First-principles data

## monoclinic Pd2Au5Zn5 in C2/m
DFT-r2SCAN results
unscreened Drude plasma energy: 6.41 eV
minimum unscreened plasma energy over polarizations: 6.12 eV
−ε1/ε2 at 633 nm: 1.6
αs (opaque sample): 25 %
T_lum (film thickness 10 nm): 40 %
hyperbolic spectral bandwidth Δ(ħω): 0.00 eV

## monoclinic ZrTeSe4 in P2/m
r²SCAN+rVV10 shifted to the HSE06 gap results
n∞: 3.89
electronic dielectric constant: 15.1
index of refraction at 589 nm: 4.61
birefringence Δn at long wavelengths: 1.132
birefringence at a wavelength of 589 nm: 1.981
E_onset (direct absorption, α = 1/μm): 1.27 eV

## tetragonal LaPdAuIn2 in P4/nmm
DFT-r2SCAN results
formation energy from the elements: -0.72 eV/atom

## ScRhPt6 in P4/mmm
DFT-r2SCAN results
calculated E_gap with SO coupling: 0.00 eV

## hexagonal scandium (Sc) in P63/mmc
DFT-r2SCAN results
unscreened Drude plasma energy: 2.70 eV
minimum unscreened plasma energy over polarizations: 2.05 eV
lowest plasmon excitation energy: 7.47 eV
−ε1/ε2 at 633 nm: 0.15
αs (opaque sample): 45 %
T_lum (film thickness 10 nm): 32 %

## cubic Rb2PoCl6 in Fm-3m
r²SCAN shifted to the HSE06 gap + spin-orbit coupling results
n∞: 1.97
electronic dielectric constant: 3.89
index of refraction at 589 nm: 2.09
V-number: 8.7
E_onset (direct absorption, α = 1/μm): 3.32 eV
calculated excess of the optical onset over the energy gap: 0.40 eV

## triclinic TlAlSi3O8 in P-1
DFT-r2SCAN results
conduction-band effective mass: 1.30 m₀

## monoclinic PrPm2In3Te6 in C2/m
r²SCAN+rVV10 results
V/N: 34.7 Å³ per atom